First-principles data

W3TaS5Se3 (#1) by r2SCAN+D3(BJ)+SOC → near-Fermi-level density of states (DOS, window half-width ≈ 0.4 eV) 0.231 states/eV per atom
VZr2Ta3Hf3 (#146) by DFT (r2SCAN) → near-Fermi-level density of states (DOS, window half-width ≈ 0.4 eV) 1.225 states/eV per atom
Ga2AgRh2 (#127), neutral vacant gallium site (VGa), 30-atom cell by hybrid DFT (HSE06) → near-Fermi-level density of states (DOS, window half-width ≈ 0.4 eV) 0.332 states/eV per atom
InZrSc (#194), lead replacing indium (PbIn), 1 in 12 by r2SCAN+SOC (remark: doubtful: the cells may differ in a second way, such as a distortion that only some of them made, so their differences needn't come from the stated change) → near-Fermi-level density of states (DOS, window half-width ≈ 0.4 eV) 1.094 states/eV per atom
Ti2NbTa3C6 (#156) by HSEsol → near-Fermi-level density of states (DOS, window half-width ≈ 0.4 eV) 0.274 states/eV per atom
TiZr2CN2 (#156), tin replacing zirconium (SnZr) (next to 3 C and 3 N), 1 in 8 by TM → near-Fermi-level density of states (DOS, window half-width ≈ 0.4 eV) 0.332 states/eV per atom
Zn2Cu2La (#139), neutral zinc-on-lanthanum antisite defect (ZnLa), 25-atom cell by HSE12 → near-Fermi-level density of states (DOS, window half-width ≈ 0.4 eV) 0.440 states/eV per atom
AuRh2Ba5 (#69), neutral rhodium interstitial (Rh_i), 32-atom cell by DFT-PBEsol → near-Fermi-level density of states (DOS, window half-width ≈ 0.4 eV) 0.642 states/eV per atom
NiOsY2Si2Ge2 (#6) by HSEsol → near-Fermi-level density of states (DOS, window half-width ≈ 0.4 eV) 0.380 states/eV per atom
UPt5 (F-43m), Au substituting for Pt (6-fold site), 5% Au by HISS → near-Fermi-level density of states (DOS, window half-width ≈ 0.4 eV) 0.410 states/eV per atom, spin polarisation near the Fermi level 0.93 %, total spin moment m_s of the cell 7.973 μ_B, largest on-site spin moment 1.948 μ_B
IrWNb6 (#38) by hybrid DFT (HSE06) → near-Fermi-level density of states (DOS, window half-width ≈ 0.4 eV) 0.573 states/eV per atom
Cu2Ag3 (#99), platinum replacing copper (PtCu) (site 4 of 4), 1 in 16 by DFT-PBEsol → near-Fermi-level density of states (DOS, window half-width ≈ 0.4 eV) 0.292 states/eV per atom